Computed values

r2SCAN with HSE06 band edges predicts that a H_i center in witherite (BaCO3) in Pnma (in the growth regime where the defect forms most readily) has an E_f(q = +1, E_F = E_VBM) of -1.15 eV and an E_f(q = -1, E_F = E_VBM) of 5.79 eV.
r²SCAN gives a v_Zn[0] center in Ti2Ir9Zn in P4/mmm (μ_Zn at the Zn-rich limit) a formation enthalpy of 2.3 eV.
r²SCAN gives a Sc8Ru2Ga(011) slab in Imm2 (Sc termination above Ga) a workfunction of 3.7 eV.
HSE predicts that Si migration by the vacancy mechanism in HfO2 in P21/c (monoclinic, on Hf's site, paired with a vacancy of Hf, charge -4) has a migration energy along [1 -1 -1] of 5.01 eV and a max. E_TS over solute jumps of 4.18 eV.
r2SCAN+rVV10 with HSE06 band edges predicts that a La_Ca center in rock-salt CaSe in Fm-3m has an E(+/0) - E_VBM of 2.92 eV and an E_CBM - E(+/0) of 0.05 eV.
r2SCAN+rVV10 with HSE06 band edges gives a vanadium-for-zinc substitution in ordered Hg0.25Zn0.75Te in Pmn21 (Wyckoff site 2a, (x, y, z) = (0, 0.83, 0.5), atomic chemical potentials minimizing the defect formation energy) (remark: further charges may be stable) a formation energy (E_F = E_g/2) of 1.12 eV.
HSE predicts that interstitial As in InAsS3 in Cmc21 (remark: further charges may be stable) has an E(3+/+) - E_VBM of 0.85 eV, an E_CBM - E(3+/+) of 0.64 eV, an E(+/-) - E_VBM of 1.06 eV and an E_CBM - E(+/-) of 0.44 eV.
r²SCAN predicts that BaCuSi2P3 in P21/m has a Si–P nearest-neighbor distance of 2.25 Å, a Cu–P nearest-neighbor distance of 2.31 Å and a Ba–P nearest-neighbor distance of 3.25 Å.
r2SCAN+rVV10 gives MnNb2S6 in C2/m a volume of 19 Å3/atom.
r²SCAN predicts that a MgSn2O3(001) slab in Pnma (Sn termination above O) has a Sn surface-atom displacement along the outward normal, referenced to the slab center of -0.20 Å.
r²SCAN predicts that a CsNbN2(110) slab in Fd-3m (a half-occupied layer of N termination above CsNbN, from the bulk band edges) has an ionization energy of 2.7 eV.
r2SCAN with HSE06 band edges predicts that a S_i center in monoclinic Ga2S3 (in the growth regime where the defect forms most readily) has an E_f(q = +2, E_F = E_VBM) of 0.63 eV, an E_f(q = +1, E_F = E_VBM) of 1.03 eV, an E_f(q = 0, E_F = E_VBM) of 1.59 eV, an E_f(q = -1, E_F = E_VBM) of 4.36 eV and an E_f(q = -2, E_F = E_VBM) of 6.12 eV.